First-principles data

1. amorphous InGaZnO_x (In/Ga/Zn molar ratio 4/1/1), O atom (bonded to 2 In and 1 Zn; 2.73 Å from the defect) at an O vacancy holding one H (charge +1; as H on metal; the missing O was bonded to 3 In and 1 Zn; nearest metals In at 2.0 Å, In at 2.2 Å, Zn at 2.3 Å, In at 2.4 Å and Zn at 3.2 Å): r²SCAN (remark: not checked against measurements; a learned potential made the glass; without the cell's charged background, about 0.2 eV higher per unit of positive charge; with the core hole its sign may differ) initial-state contribution to the O 1s binding energy shift from the average over O atoms in the defect-free film 0.12 eV, initial-state contribution to the O 1s binding energy shift, referenced to the same atom with no defect present 0.24 eV
2. the reaction AlH2I* → AlHI* + H* on Al/Rh-terminated RhAl(110): optB88-vdW//rev-vdW-DF2 (remark: this method puts whole depositions too far uphill; a bond is so stretched that an adsorbate may be little more than its pieces) reaction energy for separately adsorbed reactants and products -0.17 eV
3. MgO, interstitial Ga diffusion, path: the lowest for long-range travel, charge +1: r²SCAN (remark: a rival form or path lies close; not checked against measurements) lowest eigenvalue of the saddle-point elastic dipole tensor relative to the orientation-averaged ground state (positive for lattice expansion) -7.6 eV, middle eigenvalue of ΔP = P_saddle − ⟨P_ground state⟩, with ⟨ ⟩ the average over orientations (positive for lattice expansion) 2.9 eV, maximum eigenvalue of the elastic dipole difference P_saddle − ⟨P_gs⟩, with ⟨ ⟩ the average over orientations (positive = expansive) 13.7 eV
4. phosphorus-doped oxide (PSG) with 1 P per 8 Si (Si32P4O74 cell), reaction P-O + HF → P-F + H-O of one molecule with one P-O bond, one representative 1.55 Å P–O bond in a 147° P–O–Si linkage, with 4 O ligands on the attacked P and 1 P and 1 Si on the leaving O: PBE0-D3(BJ) on r2SCAN+rVV10 geometries (remark: the glass is a bond-switching model) calculated zone-centre energy gap of the cell prior to the molecule's arrival 7.79 eV, calculated supercell band gap at Γ with the unreacted molecule nearby 7.98 eV, calculated cell bandgap at the Γ point after the reaction 8.04 eV
5. Al_Hf–V_O pair at the 180° domain wall lying in the (100) plane of the polar o-phase (Pca2₁) of HfO2, same tetragonal distortion in both domains, no polar-layer offset, q = +1, complex at nonpolar parent coordinates (0, 0, 0) and (0.25, -0.25, 0.25), 3-coordinate O site, 51 Å² of DW per complex, DW motion without O leaving its cation tetrahedron: r2SCAN+rVV10 (remark: not checked against measurements; depends on the cell's width) clean-wall barrier for an equal wall area 0.308 eV
6. AlN(0001) (initially 0.75 ML NH2 + 0.25 ML NH3 filling the Al top sites) with 9.0 F atoms per nm² in place of NH2, periodic surface cell, 1.00 nm² in area: RPBE//r2SCAN+rVV10 (remark: the polar slab has an unscreened field) vacuum-level shift ΔE_vac from the unmodified surface, with the slab-interior potential as reference 1.73 eV
7. aqueous-phase Si–C scission by HF in the Si(OH)3-CH2CH2SiH3 cluster model of SiC or SiCO, explicit solvation by 3 further H2O, 1 mol dm⁻³ etchant, by an associative mechanism: ωB97M-V/C-PCM//B3LYP-D4 (remark: this method missed its lab check) maximum Gibbs energy rise from the reactants or any minimum to a later transition state at 25 °C 168.2 kJ mol⁻¹, log10(k_Eyring/s⁻¹) per bond at 25 °C with 1 mol/L etchant -16.7
8. RhSi (space group Pnma), substitutional Cu impurity at the Rh site (Cu_Rh): LAK + defect scattering theory (remark: not checked against measurements; only the initial slope, as a whole at.% may add far less) average residual resistivity per at.% over crystal directions, dilute limit 93.6 μΩ cm per at.%